First-principles data

crystal	space group	method	formation energy [eV per atom]
Re2Si	I4/mmm	DFT (r2SCAN)	-0.2
NaBiS2 (sodium bismuth disulfide)	No. 166	DFT (r2SCAN)	-0.9
Cs2RbYF6	Fm-3m	DFT (r2SCAN)	-3.6
Sc4O4SeS	Pmmn	r²SCAN+rVV10	-3.3
CuNbF6	C2/m	DFT (r2SCAN)	-2.8
Ni2 Pr2 Sn1	No. 71	DFT (r2SCAN)	-0.5
Cu1 Lu2 Pt2	No. 127	DFT (r2SCAN)	-1.0
I1 La1 O3 Pb2	No. 129	HSE06+D3	-1.9